Simulation summary

Within r2SCAN+rVV10 shifted to the HSE06 gap, francium rubidium gadolinium chloride (Fr2RbGdCl6) (space group Fm-3m) is found to have a refractive index at long wavelengths of 1.61, an electronic permittivity of 2.60, a refractive index at 589 nm of 1.63, a Abbe number of 51, an onset of direct absorption at 1 per μm of 6.24 eV and a computed onset above band gap of 0.07 eV.
In experiments on GaN (F-43m), the refractive index is 2.5 (zincblende, at 413 nm) and the electronic permittivity is 5.35 (zinc blende, single crystal, 300 K). zinc-blende gallium mononitride was studied in r2SCAN shifted to the HSE06 gap, where its refractive index at long wavelengths equals 2.24, its electronic permittivity equals 5.00, its refractive index at 589 nm equals 2.31, its Abbe number equals 19, its onset of direct absorption at 1 per μm equals 3.02 eV and its computed onset above band gap equals 0.01 eV.
Na2TeF6 (space group P-31m) was studied in r2SCAN shifted to the HSE06 gap, where its refractive index at long wavelengths equals 1.59, its electronic permittivity equals 2.53, its refractive index at 589 nm equals 1.62, its birefringence at long wavelengths equals 0.006, its birefringence at 589 nm equals 0.005 and its Abbe number equals 29.
strontium copper indium phosphide (SrCuInP2) (space group C2/m) was studied in r2SCAN shifted to the HSE06 gap, where its refractive index at long wavelengths equals 3.06, its electronic permittivity equals 9.37, its refractive index at 589 nm equals 3.42, its birefringence at long wavelengths equals 0.398, its birefringence at 589 nm equals 0.257 and its onset of direct absorption at 1 per μm equals 1.24 eV.
lithium lead neptunium sulfide (Li3Pb2NpS6) (space group C2/m) was studied in r2SCAN shifted to the HSE06 gap, where its refractive index at long wavelengths equals 2.76, its electronic permittivity equals 7.62, its refractive index at 589 nm equals 3.16, its birefringence at long wavelengths equals 0.242, its birefringence at 589 nm equals 0.340 and its onset of direct absorption at 1 per μm equals 1.32 eV.
sodium beryllium indium chloride (NaBeInCl4) (space group P21/m) was studied in r2SCAN+rVV10 shifted to the HSE06 gap, where its refractive index at long wavelengths equals 1.85, its electronic permittivity equals 3.41, its refractive index at 589 nm equals 1.90, its birefringence at long wavelengths equals 0.047, its birefringence at 589 nm equals 0.051 and its Abbe number equals 25.
Experimentally, KAlO2 (Fd-3m) has a refractive index of 1.603 (cubic, single crystal, at 589 nm). cubic potassium metaaluminate was studied in r2SCAN shifted to the HSE06 gap, where its refractive index at long wavelengths equals 1.56, its electronic permittivity equals 2.44, its refractive index at 589 nm equals 1.58, its Abbe number equals 51, its onset of direct absorption at 1 per μm equals 5.93 eV and its computed onset above band gap equals 1.37 eV.
Fe5O2F8 (space group P21) was studied in r2SCAN+U shifted to the HSE06 gap, where its refractive index at long wavelengths equals 1.79, its electronic permittivity equals 3.20, its refractive index at 589 nm equals 1.84, its birefringence at long wavelengths equals 0.076, its birefringence at 589 nm equals 0.079 and its onset of direct absorption at 1 per μm equals 1.60 eV.
Within r2SCAN+rVV10 shifted to the HSE06 gap, rubidium bismuth copper chloride (RbBiCuCl6) (space group C2) is found to have a refractive index at long wavelengths of 1.82, an electronic permittivity of 3.32, a refractive index at 589 nm of 1.88, a birefringence at long wavelengths of 0.098, a birefringence at 589 nm of 0.117 and an onset of direct absorption at 1 per μm of 2.55 eV.
CuCs4Ge2O7 (space group P-1) was studied in r2SCAN shifted to the HSE06 gap, where its refractive index at long wavelengths equals 1.65, its electronic permittivity equals 2.71, its refractive index at 589 nm equals 1.67, its birefringence at long wavelengths equals 0.061, its birefringence at 589 nm equals 0.069 and its Abbe number equals 46.
Within r2SCAN+U shifted to the HSE06 gap, barium lutetium tungsten oxide (Ba2LuWO6) (space group R-3m) is found to have a refractive index at long wavelengths of 2.30, an electronic permittivity of 5.31, a refractive index at 589 nm of 2.01, a birefringence at long wavelengths of 0.081, a birefringence at 589 nm of 0.241 and an onset of direct absorption at 1 per μm of 1.32 eV.
Within r2SCAN+rVV10 shifted to the HSE06 gap, NaPaAs2 (space group R-3m) is found to have a refractive index at long wavelengths of 3.32, an electronic permittivity of 11.0, a refractive index at 589 nm of 5.28, a birefringence at long wavelengths of 0.629, a birefringence at 589 nm of 2.432 and an onset of direct absorption at 1 per μm of 1.87 eV.